low quartz (SiO2), pair made of a Ga dopant on a Si site and a P dopant on a Si site, q = 0, point group C1 by PBEsol at r2SCAN's lattice -> mean distance from P to 4 O neighbours (for the defect's P) 1.543 Å